At the r²SCAN+rVV10 level, ordered Mg0.5Zn0.5Se [P-4m2] shows an average Bader charge of Mg of 1.64 e, an average Bader charge of Zn of 0.84 e and an average Bader charge of Se of -1.24 e.

According to DFT (r2SCAN), BaPd2Au10 [Fmmm] has an average Bader charge of Ba of 1.41 e, an average Bader charge of Pd of -0.01 e and an average Bader charge of Au of -0.14 e.

At the DFT (r2SCAN) level, ScTaB4 [P6/mmm] shows an average Bader charge of Sc of 1.51 e, an average Bader charge of Ta of 1.58 e and an average Bader charge of B of -0.77 e.

According to r²SCAN+rVV10, K2NpS4 [I4/mmm] has an average Bader charge of K of 0.85 e, an average Bader charge of Np of 1.97 e and an average Bader charge of S of -0.92 e.

According to DFT (r2SCAN), Pd2VTe4 [C2/m] has an average Bader charge of Pd of -0.15 e, an average Bader charge of V of 1.10 e and an average Bader charge of Te of -0.20 e.

According to r²SCAN+U, BaMnFeF7 [P2_1/c] has an average Bader charge of Ba of 1.77 e, an average Bader charge of Mn of 1.68 e, an average Bader charge of Fe of 2.11 e and an average Bader charge of F of -0.79 e.

According to DFT (r2SCAN), LaRh5Sn2 [Immm] has an average Bader charge of La of 1.58 e, an average Bader charge of Rh of -0.54 e and an average Bader charge of Sn of 0.55 e.

At the DFT (r2SCAN) level, Au2HfIn [P4/mmm] shows an average Bader charge of Au of -1.11 e, an average Bader charge of Hf of 1.68 e and an average Bader charge of In of 0.54 e.

At the DFT (r2SCAN) level, Sc4RuIr3 [I4/mmm] shows an average Bader charge of Sc of 1.59 e, an average Bader charge of Ru of -1.21 e and an average Bader charge of Ir of -1.72 e.

According to DFT (r2SCAN), PrNi2Sb2 [P4/nmm] has an average Bader charge of Pr of 1.56 e, an average Bader charge of Ni of -0.42 e and an average Bader charge of Sb of -0.36 e.

According to DFT (r2SCAN), CaBi2ZrO6 [R3] has an average Bader charge of Ca of 1.59 e, an average Bader charge of Bi of 1.90 e, an average Bader charge of Zr of 2.62 e and an average Bader charge of O of -1.33 e.

According to DFT (r2SCAN), Zr10Si3Sb3 [P-62m] has an average Bader charge of Zr of 1.10 e, an average Bader charge of Si of -1.89 e and an average Bader charge of Sb of -1.77 e.

At the DFT (r2SCAN) level, Pr2Mn3Cu9P7 [P-6] shows an average Bader charge of Pr of 1.62 e, an average Bader charge of Mn of 0.99 e, an average Bader charge of Cu of 0.18 e and an average Bader charge of P of -1.12 e.

According to DFT (r2SCAN), Ca13In14 [C2/m] has an average Bader charge of Ca of 1.32 e and an average Bader charge of In of -1.22 e.

According to r²SCAN+rVV10, K2MgI4 [P2_1/m] has an average Bader charge of K of 0.85 e, an average Bader charge of Mg of 1.65 e and an average Bader charge of I of -0.83 e.

According to DFT (r2SCAN), NiMn2N2 [I4/mmm] has an average Bader charge of Ni of 0.16 e, an average Bader charge of Mn of 1.41 e and an average Bader charge of N of -1.49 e.

At the DFT (r2SCAN) level, Zr2SiAsS2 [P-4m2] shows an average Bader charge of Zr of 1.84 e, an average Bader charge of Si of -0.28 e, an average Bader charge of As of -0.95 e and an average Bader charge of S of -1.22 e.

At the DFT (r2SCAN) level, Sr4GdBiO8 [P2/m] shows an average Bader charge of Sr of 1.57 e, an average Bader charge of Gd of 2.08 e, an average Bader charge of Bi of 2.45 e and an average Bader charge of O of -1.35 e.

According to DFT (r2SCAN), DyNi2B2 [C2/c] has an average Bader charge of Dy of 1.66 e, an average Bader charge of Ni of -0.31 e and an average Bader charge of B of -0.53 e.

At the DFT (r2SCAN) level, SrNi4Si2 [I4/mcm] shows an average Bader charge of Sr of 1.31 e, an average Bader charge of Ni of -0.33 e and an average Bader charge of Si of 0.01 e.

At the DFT (r2SCAN) level, Sc6IrGa2 [Immm] shows an average Bader charge of Sc of 1.18 e, an average Bader charge of Ir of -3.47 e and an average Bader charge of Ga of -1.79 e.

At the DFT (r2SCAN) level, TbYCF2 [P3m1] shows an average Bader charge of Tb of 1.94 e, an average Bader charge of Y of 2.03 e, an average Bader charge of C of -2.26 e and an average Bader charge of F of -0.86 e.

According to DFT (r2SCAN), Nb4VGe3 [I4/mcm] has an average Bader charge of Nb of 0.74 e, an average Bader charge of V of 0.70 e and an average Bader charge of Ge of -1.23 e.

At the DFT (r2SCAN) level, Mg4AuBi [Pmc2_1] shows an average Bader charge of Mg of 1.49 e, an average Bader charge of Au of -3.52 e and an average Bader charge of Bi of -2.42 e.